First-principles data

r2SCAN gives Hg₄Se₃Te (No. 160) (+1% (0001) biaxial strain) an E(ε) − E(0) of 1.467 meV atom⁻¹ and an average of the two in-plane principal stresses (tension taken as positive) of 0.773 GPa.

PET-OMat-S (machine-learned potential) predicts that fergusonite TaLuO₄ (No. 15) (-1% (001) biaxial strain) has an E(ε) − E(0) of 1.935 meV atom⁻¹ and an average of the two in-plane principal stresses (tension taken as positive) of -2.594 GPa.

r2SCAN gives inverse Heusler CoFe₂Ge (uniaxial strain ∥ [001]: +2%, transverse dimensions constant) (remark: doubtful: the reference from which the result counts may be unsound) an E(ε) − E(0) of 1.657 meV atom⁻¹.

PET-MAD-S 1.6 (machine-learned potential) gives LiCN (No. 62) ([001], [010] shear strain component = +3.6%) an E(ε) − E(0) of 0.146 meV atom⁻¹ and a τ of 0.070 GPa.

CHGNet 0.3.0 (machine-learned potential) predicts that Ag3CuRu2 (Amm2) (-1.5% biaxial strain in the (001) plane) has an E(ε) − E(0) of 4.477 meV atom⁻¹ and an average of the two in-plane principal stresses (tension taken as positive) of -3.119 GPa.

PBEsol gives ZrSiS (No. 129) (-3% (110) biaxial strain) an E(ε) − E(0) of 34.96 meV atom⁻¹ and an average of the two in-plane principal stresses (tension taken as positive) of -11.99 GPa.

EAM (force field) predicts that AlCo₅ (No. 189) (+2% (0001) biaxial strain) has an E(ε) − E(0) of 9.142 meV atom⁻¹ and an average of the two in-plane principal stresses (tension taken as positive) of 6.346 GPa.

SevenNet-l3i5 (machine-learned potential) predicts that MoKCsOF₅ (No. 44) (-2% (010) biaxial strain) has an E(ε) − E(0) of 0.577 meV atom⁻¹ and an average of the two in-plane principal stresses (tension taken as positive) of -0.227 GPa.

MACE-MPA-0 (machine-learned potential) gives Ni₃Co₄Ag (No. 156) (-2.25% (0001) biaxial strain) an E(ε) − E(0) of 15.87 meV atom⁻¹ and an average of the two in-plane principal stresses (tension taken as positive) of -10.07 GPa.

HSE06 gives LaLi3Al2 (P6/mmm) (-0.5% uniaxial strain along [11-20]) an E(ε) − E(0) of -0.612 meV atom⁻¹ and a tension-positive uniaxial stress of 1.884 GPa.

SevenNet-l3i5 (machine-learned potential) predicts that CuAgBiF8 (Cm) (-2.25% uniaxial strain along [100], other dimensions held) has an E(ε) − E(0) of 1.672 meV atom⁻¹ and a tension-positive uniaxial stress of -1.516 GPa.

CHGNet 0.3.0+D3(BJ) (machine-learned potential) gives SbAlCl₆ (No. 12) (+1% (010) biaxial strain, out-of-plane dimension fixed) an E(ε) − E(0) of 0.443 meV atom⁻¹ and an average of the two in-plane principal stresses (tension taken as positive) of 0.256 GPa.